Computed values

[PBEsol on r2SCAN+rVV10 geometries] a free-standing (111) film of 5 cation layers cut from polar orthorhombic (Pca21) ZrO2, polar axis c, with 1 × (O added as a peroxide) on each face per 46 Å² cell (remark: not checked against measurements; includes the effect of the field from its faces' net charge; it may have no barrier to the lower form; only metastable): energy change on O2 uptake by the bare film to form peroxide, per oxygen atom added (negative if favored) = 0.092 eV
[LDA on r2SCAN+rVV10 geometries] free-standing (101) slab of polar orthorhombic (Pca21) HfO2 with 8 cation layers, polar axis along c, 1 HCl adsorbed on each surface per 36 Å² cell (remark: not checked against measurements; includes the effect of the field from its faces' net charge; the bare film is only metastable; it may have no barrier to the lower form; only metastable): adsorption energy per HCl relative to the bare film (negative if favorable) = -2.906 eV
[one-shot HSE06 on r2SCAN+rVV10 orbitals and geometries] unsupported 6-cation-layer Hf0.5Zr0.5O2 (110) slab cleaved from the tetragonal P42/nmc phase, indexed using lattice parameters 3.6, 3.6 and 5.2 Å, alternating planes of hafnium and zirconium, uptake of 2 H2O per 26 Å² cell on each face (remark: the same calculation in r2SCAN+rVV10 missed its lab check; the bare film is only metastable; it may have no barrier to the lower form; only metastable): adsorption energy per H2O relative to the bare film (negative if favorable) = -1.586 eV